DFT results

Calculations on a (0 0 1) slab of monoclinic Cs₂MoO₂S₂ (C2/c, monoclinic) (4.4 Å film) with PBEsol yield an electron affinity of 2.74 eV.